DFT results

With GGA-PBEsol, we obtain for GeSiN2O (#9) (uniaxial strain ∥ [010]: -1%) a lowest q = 0 optical phonon frequency ν_opt (minus sign if imaginary) of 165.6 cm^-1, a one-third of the trace of the high-frequency dielectric tensor of 3.721 and a n_avg (long-wavelength limit, mean over directions) of 1.929.